{"compound": "hydrogen-terminated silicon (110) with one Si-H bond per top-layer atom", "system": "etch step (*Si)(*SiH)2Si(OH) + H2O(g) + NH3(g) → (*SiH)2Si(OH)2 + *SiH + NH3(g) (H2O breaking the Si-Si back bond, with NH3 as the proton's relay), in-plane cell area of 1.25 nm²", "method": "RPBE//r²SCAN+rVV10", "remark": "not checked against measurements", "total adsorption energy of the two co-adsorbed reactants (negative for exothermic adsorption) [eV]": -0.39, "energy of the separated products relative to the separated reactants [eV]": -0.15, "reaction energy before product desorption (relative to isolated reactants) [eV]": -0.13, "desorption energy of the gas-phase product [eV]": -0.02}
{"compound": "monoclinic zirconium oxide", "system": "substitutional Mn impurity at the Zr site, charge -1, spin 2, about C1 symmetry, nucleus: O with 1 Mn at 1.89 Å and 2 Zr at 2.06 to 2.15 Å, 1.89 Å from the atom with the most spin", "method": "DD-PBE0 on HSE06 geometries", "¹⁷O hyperfine coupling (A_xx + A_yy + A_zz)/3 [MHz]": 1.07, "¹⁷O dipolar hyperfine coupling T (A∥ = a_iso + 2T) [MHz]": 2.15, "electric quadrupole interaction constant eQV_zz/h of O-17 [MHz]": -3.21, "Voronoi spin population of the atom [electrons]": 0.013}
{"compound": "product complex (PC) of the gas-phase protolysis reaction Al(N(CH3)2)3 + CH3SH → Al(N(CH3)2)2(CH3S) + HN(CH3)2", "system": "spin singlet", "method": "ωB97X-D3(BJ)", "distance between the Al and N atoms whose bond is broken in the reaction [Å]": 2.04, "Mayer bond order of the reaction's scissile Al–N bond": 0.56, "distance between the H and S atoms whose bond is broken in the reaction [Å]": 3.11, "Mayer bond order of the reaction's scissile H–S bond": 0.00, "Al-S internuclear distance for the bond formed in going from reactants to products [Å]": 2.23, "aluminum-sulfur bond order from Mayer analysis for the bond that the reaction forms": 1.09}
{"compound": "an O vacancy with added 2 F near the interface of amorphous ZrO2 on amorphous Al2O3", "system": "0.1 Å into the amorphous Al2O3 from interface 1", "method": "DFT (r2SCAN)", "remark": "one site in one model; the glass itself may hold the carrier; a nearby site is lower; a lower state of another sort isn't counted; includes a wider rearrangement of the stack; involves a charge at which the stack's own anions bond to each other; its depth differs with its charge; the same calculation in HSE06 missed its lab check", "thermodynamic charge-state transition energy (+2/0) measured from the valence band top of amorphous ZrO2 [eV]": 0.08}
{"compound": "gaseous S(OH)2", "system": "name: dihydroxosulfur", "method": "G0W0@ωB97X-D3(BJ)//ωB97X-D3(BJ)", "vertical ionization energy from occupied level 1 (counted from the HOMO, degenerate levels as one) [eV]": 9.4, "vertical ionization energy from occupied level 2 (counted from the HOMO, degenerate levels as one) [eV]": 12.4, "vertical ionization energy from occupied level 3 (counted from the HOMO, degenerate levels as one) [eV]": 12.6, "vertical ionization energy from occupied level 4 (counted from the HOMO, degenerate levels as one) [eV]": 15.1, "vertical ionization energy from occupied level 5 (counted from the HOMO, degenerate levels as one) [eV]": 15.6, "vertical ionization energy from occupied level 6 (counted from the HOMO, degenerate levels as one) [eV]": 16.4}
{"compound": "LiNbO3-type lithium tantalate", "system": "Pt interstitial, at the chemical-potential limit giving the lowest formation energy, Δμ(Pt) = 0 eV (elemental reference)", "method": "r²SCAN with HSE06 band edges", "remark": "a lower state may be missing; an unsure finite-size correction; the guest may have taken a host atom's site; not checked against measurements", "defect formation energy at the valence band maximum (q = +6) [eV]": -9.42, "defect formation energy at the valence band maximum (q = +5) [eV]": -8.86, "defect formation energy at the valence band maximum (q = +4) [eV]": -8.12, "E_form (E_F at midgap) [eV]": 2.75}
{"compound": "the aqueous cleavage of the Si-Si bond of SiH2(OH)-SiH3 (a cluster model of silicon) by OH⁻ with N(CH3)4⁺", "system": "3 further explicit waters, etchant at 1 mol/L, its parts already together, associative path", "method": "ωB97M-V/SMD//B3LYP-D4", "remark": "this method missed its lab check", "gas-phase electronic contribution to ΔG‡ at 25 °C [kJ/mol]": 34.6, "solvation part of ΔG_act (continuum model, T = 25 °C) [kJ/mol]": 11.2, "zero-point energy contribution to the Gibbs free energy of activation at 25 °C [kJ/mol]": 0.9, "thermal contribution to the activation enthalpy (excluding zero-point energy) at 25 °C [kJ/mol]": -4.8, "activation entropy term −TΔS‡ at 25 °C [kJ/mol]": 11.3}
{"compound": "Au at the Mo(001)/TiN(001) coincidence interface", "system": "1 solute per 0.79 nm², 8:9 surface unit cell match, twist angle 45°, TiN strain -0.7% and -0.7%", "method": "DFT (PBEsol)", "remark": "not checked against measurements; an idealized interface, with no sites tried inside the TiN", "E_seg,min (from a bulk Mo substitutional site, negative if bound) [eV]": -2.59}
{"compound": "amorphous indium zinc oxide with an atomic In:Zn ratio of 5:1", "system": "In atom (bonded to 5 O; 3.60 Å from the defect) at interstitial H (charge -1; as a hydroxyl; nearest metals Zn at 2.5 Å, In at 2.6 Å, In at 2.9 Å, In at 2.9 Å and In at 3.0 Å)", "method": "HSE06 on r²SCAN geometries", "remark": "such values missed their lab check, which had only other elements; a learned potential made the glass; it may ionize in a larger cell; metals trap two of the electrons, and in HSE06 such forms are almost never as stable as charge +1", "C_Q (e²qQ/h) of ¹¹⁵In [MHz]": 74}
{"compound": "O vacancy with 2 N in place of 2 O beside it near the interface of amorphous SiO2 on β-Ga2O3(-201)", "system": "depth 1.0 Å in β-Ga2O3 (from interface 1)", "method": "TASK", "remark": "one site in one model; shallow levels aren't counted; probably a metastable form; a more oxidized form may be more stable", "preferred charge state for Fermi level at VBM (β-Ga2O3) [e]": 4}
{"compound": "the aqueous cleavage of the Si-Br bond of Si(SiH3)3-Br (a cluster model of silicon after a halogen's etch) by HF", "system": "6 further explicit waters, etchant at 1 mol/L, associative path", "method": "LC-ωPBE-D3(BJ)/SMD//B3LYP-D4", "remark": "this method missed its lab check; in ωB97M-V/SMD it lies below a neighboring minimum, so is no barrier from that side", "ΔG‡ of TS2 (2 H transfers) measured from the separated reactants at 25 °C [kJ/mol]": -1.9}
{"compound": "CuCl2(001) slab", "system": "reaction Cu(CF3COO)* + Cl* → Cu vacancy + CuCl(CF3COO)(g) at a top Cu atom (originally bonded to 4 Cl), cell area 1.67 nm²", "method": "RPBE//r²SCAN+rVV10", "remark": "not checked against measurements; a lower magnetic state may exist; its electronic state is in doubt", "etch product desorption energy [eV]": 0.38}
{"compound": "reaction SiH2Cl2* → SiH2Cl* + Cl* on Si-terminated IrSi(011) (axes b < a < c) precovered with 5.1 F per nm²", "system": "A = 1.57 nm²", "method": "optB88-vdW//rev-vdW-DF2", "remark": "the same calculation in rev-vdW-DF2 missed its lab check on clean surfaces' barriers; only an estimate, as no saddle converged", "E_a of the reverse step, with the products adsorbed apart as the reference [eV]": 1.12}
{"compound": "Al(111) clean surface", "system": "reaction AlMe3 → AlMe2* + Me* (dissociative adsorption), surface supercell of 1.10 nm²", "method": "transition-state theory on rev-vdW-DF2//r²SCAN+rVV10", "remark": "r2SCAN+rVV10 missed its lab check on barriers", "log₁₀ of the rate of crossing the barrier from the gas, per free site, in s⁻¹, at p = 1 Torr and T = 200 °C": 4.4, "log₁₀ of the rate of crossing the barrier from the gas, per free site, in s⁻¹, at p = 1 Torr and T = 300 °C": 3.7, "log₁₀ of the rate of crossing the barrier from the gas, per free site, in s⁻¹, at p = 1 Torr and T = 400 °C": 3.2, "log10(k/s⁻¹) from the adsorbed state at 100 °C": 10.0, "log10(k/s⁻¹) from the adsorbed state at 200 °C": 10.6, "log10(k/s⁻¹) from the adsorbed state at 300 °C": 10.9}
{"compound": "amorphous In-Ga-Zn oxide (In:Ga:Zn = 1:3:2)", "system": "O atom (bonded to 1 In, 2 Ga and 1 Zn; to 1 In and 2 Ga without the defect; 3.30 Å from the defect) at an O vacancy (charge +2; the missing O was bonded to 1 In and 2 Ga; nearest metals Ga at 2.4 Å, In at 2.5 Å, Ga at 2.5 Å, Zn at 2.9 Å and Zn at 3.3 Å)", "method": "LAK on r²SCAN geometries", "remark": "such values missed their lab check; a learned potential made the glass", "oxygen-17 quadrupolar coupling C_Q [MHz]": -2.80}
{"compound": "wurtzite aluminum nitride", "space_group": "P6_3mc", "system": "complex of a substitutional Mg impurity at the Al site and a substitutional Y impurity at the Al site, charge 0, spin 1/2, about Cs symmetry, nucleus: Mg with 4 N at 1.98 to 2.12 Å, part of the defect, 2.12 Å from the atom with the most spin", "method": "hybrid DFT (HSE06)", "e²qQ/h for ²⁵Mg [MHz]": 15.5, "EFG asymmetry parameter η": 0.29, "Voronoi spin population of the atom [electrons]": 0.001, "N_s↑ − N_s↓ in the atom's PAW sphere [electrons]": -0.002, "d-projected spin magnetization within the atom's PAW sphere [electrons]": 0.002}
{"compound": "antiferrodistortive strontium titanium oxide", "system": "substitutional Re impurity at the Ti site, net magnetization 1 μB (q = +2), 2 μB (q = +1)", "method": "DD-r²SCAN", "remark": "the carrier changes its orbital on the way; depends on the cell's size; may include a distortion of the host itself; such barriers missed their lab check, and real ones can be far lower", "Marcus barrier height for electron trapping at the defect with charge +2 [eV]": 0.04, "non-radiative hole-capture barrier by Marcus theory, starting from charge state +1 [eV]": 0.62}
{"compound": "OH-terminated amorphous HfO2 (6.7 OH nm⁻²)", "system": "Hf atom (in Cl2Hf; bonded to 2 Cl, and to 4 O of the surface) of the adsorbed product of the step O-H* + O-HfCl3* → (O)2HfCl2* + HCl (earlier: HfCl4 binds at O-H and loses Cl as HCl), surface concentration Γ = 0.84 nm⁻²", "method": "HSE06 ΔSCF on r²SCAN+rVV10 geometries", "remark": "its lab check passed, but had no case like this; one small patch, and a learned potential made the glass; the product may have lower forms; less sure for a transition metal in a compound", "binding energy offset of the hafnium 4f7/2 photoemission peak from the substrate's own peak [eV]": 0.52}
{"compound": "amorphous In-Ga-Zn oxide (In:Ga:Zn = 2:1:2)", "system": "O atom (bonded to 1 In and 2 Ga; 2.73 Å from the defect) at an O vacancy (charge +2; the missing O was bonded to 2 In, 1 Ga and 1 Zn; nearest metals Zn at 2.0 Å, Ga at 2.5 Å, In at 2.6 Å, In at 2.7 Å and Ga at 2.8 Å)", "method": "DFT (r2SCAN)", "remark": "such values missed their lab check; a learned potential made the glass", "oxygen-17 quadrupolar coupling C_Q [MHz]": 5.26, "EFG asymmetry parameter η": 0.15}
{"compound": "CH2N(CH)CH2CH2N* → CHN(CH)CH2CH2N* + H* on Co/Si-terminated CoSi2(110)", "method": "optB88-vdW//rev-vdW-DF2", "remark": "not checked against measurements", "energy of reaction with all species adsorbed separately [eV]": 0.00}
{"compound": "zincite (zinc(II) oxide)", "system": "substitutional S impurity at the O site, charge +1, spin 1/2, about C1 symmetry, nucleus: S with 4 Zn at 2.26 to 2.28 Å, part of the defect and with the most spin", "method": "DD-PBE0 on HSE06 geometries", "remark": "this charge is never the stable one; not fully relaxed; probably depends on the cell's size; sensitive to the k-mesh", "³³S NQCC [MHz]": -19.5, "Voronoi spin population of the atom [electrons]": 0.276}
{"compound": "Cp adsorbed on Si-terminated PtSi(011) (axes b < a < c) precovered with 15.8 Si per nm²", "system": "A = 1.58 nm²", "method": "optB88-vdW//rev-vdW-DF2", "remark": "the same calculation in rev-vdW-DF2 missed its lab check on clean surfaces; the search may have missed a lower arrangement of the layer", "E_f (vs. CH4(g), H2(g)) [eV]": 4.60, "ΔΔE_ads vs. clean surface (positive = weaker binding) [eV]": -0.22}
{"compound": "Hf-site Zn near the a-HfO2/a-InGaZn4O7 interface", "system": "z = 1.1 Å into a-HfO2 (z = 0 at interface 2), bonding neighbors: 6 O", "method": "HISS", "remark": "one site in one model; a metastable level in HSE06; involves a charge at which the stack's own anions bond to each other; the same calculation in HSE06 missed its lab check", "thermodynamic charge-state transition energy (0/-1) measured from the valence band top of amorphous InGaZn4O7 [eV]": 1.95}
{"compound": "Zn2SnO4 (P4122) with In on 6.25% of the Zn sites (1.5×10²¹ cm⁻³)", "system": "periodic array of neutral dopants, site beside 6 O, at the undoped r2SCAN lattice, site symmetry 2, no spin-orbit coupling", "method": "HSE06 on r²SCAN geometries", "remark": "this method missed its lab check; another form is close in energy, and other methods may prefer it", "theoretical band-gap change ΔE_g for jellium electron doping of the pure host to the same carrier concentration [eV]": -0.165, "blue shift of the absorption edge of the undoped host at the same electron concentration in jellium [eV]": 1.274, "Drude effective mass of the pure host with as many conduction electrons on a homogeneous positive background [m₀]": 0.440, "unscreened plasma energy E_p of the undoped host with an equal conduction-electron density on a uniform positive background [eV]": 2.20}
{"compound": "cubic GaAs (gallium(III) arsenide)", "space_group": "F-43m", "system": "interstitial F at the full screw dislocation core, Burgers vector 1/2⟨110⟩, line along ⟨110⟩, core structure: glide set, reconstructed with a double period, one defect per 16.0 Å of line", "method": "HSE06 on r²SCAN geometries", "remark": "the same calculation in r2SCAN missed its lab check in Si", "segregation energy from the bulk (charge state -1) to the dislocation core (charge state +1), Fermi level at mid-gap, sign chosen so that positive means attraction [eV]": 1.98}
{"compound": "hydroxylated β-Ga2O3(010) (5.8 terminal OH/nm², 5.8 bridging OH/nm²)", "system": "Mg atom (in C5H5Mg; bonded to 5 C, and to 3 O of the surface) of the adsorbed product of the step O-H* + MgCp2 → O-Mg(C5H5)* + CpH, surface concentration Γ = 0.73 nm⁻²", "method": "PBEsol ΔSCF on r²SCAN+rVV10 geometries", "remark": "not checked against measurements; the product may have lower forms", "core-level shift ΔE_B of Mg 2p3/2 referenced to Mg bonded to 10 C in isolated Cp2Mg molecules [eV]": -1.45}
{"compound": "Ta at the Cu Σ11 (332) symmetric tilt GB with [1-10] tilt axis (fcc)", "system": "solute on the most highly compressed Cu site, 1.20 nm² of boundary per solute atom", "method": "DFT (r2SCAN)", "remark": "this method missed its lab check", "energy of the segregated solute minus that of the solute on a substitutional site in bulk Cu [eV]": -0.05}
{"compound": "C-doped InN (P63mc, 6.25% of In sites substituted, 2.0×10²¹ cm⁻³)", "system": "dopants neutral and periodically arranged, cell fixed at undoped r2SCAN, Wyckoff site symmetry m, no SOC", "method": "TASK on r²SCAN geometries", "remark": "the same calculation in HSE06 missed its lab check; the host is distorted throughout the cell", "Moss–Burstein shift from rigid-band filling of the pure host to the same electron concentration [eV]": 2.334, "rigid-band conductivity effective mass of the pure host at the same free-electron density [m₀]": 0.525, "unscreened plasma energy of the undoped host in the rigid-band approximation at the same electron concentration [eV]": 2.30}
{"compound": "Ge–O bond cleavage in Ge(OH)3-OGe(OH)3 (a cluster model of GeO2) by OH⁻ in aqueous solution", "system": "no extra explicit waters, [etchant] = 1 mol/L, by an associative mechanism", "method": "ωB97M-V/SMD//B3LYP-D4", "remark": "this method missed its lab check; with so few waters the barrier may be far off", "overall free-energy barrier ΔG‡ (25 °C, largest climb from the reactants or any earlier minimum) [kJ/mol]": 33.5, "log10 of the reaction rate per bond in 1/s from the Eyring equation at 25 °C with 1 M etchant": 6.9}
{"compound": "Ga7AlAs8", "space_group": "F-43m", "system": "interstitial N, an ordered alloy", "method": "hybrid DFT (HSE06)", "remark": "a lower state may be missing; this method missed its lab check", "max. stable charge state q [e]": 0.00, "lowest stable net charge [e]": -1}
{"compound": "cubic BAs (boron arsenide)", "space_group": "F-43m", "system": "substitutional O on the As site at the As-core 90° Shockley partial, Burgers vector 1/6⟨112⟩, line along ⟨110⟩, glide plane (111), core structure: glide set, with the double-period reconstruction, one defect per 13.5 Å of line", "method": "HSE06 on r²SCAN geometries", "remark": "not checked against measurements; an electronic state is unsure", "ground-state charge of the core-segregated defect, Fermi level 46% of the gap above the valence band edge [e]": -1, "equilibrium charge state q in the bulk for E_F = E_VBM + 46% of E_g [e]": 0.00, "ε(+1/0) − E_VBM in the bulk [eV]": 0.44, "ε(0/-1) − E_VBM in the bulk [eV]": 0.98}
{"compound": "C-doped tetragonal (P42/nmc) Hf0.5Zr0.5O2 with C on 3.12% of anion sites and charge-compensating O vacancies on 3.12% of O sites", "system": "zero stress, one Hf16Zr16C2O60 special quasirandom structure (SQS)", "method": "DFT (r2SCAN)", "remark": "the same calculation in r2SCAN+rVV10 missed its lab check", "energy above the polar orthorhombic phase (Pca2_1) [meV per formula unit]": 8.8}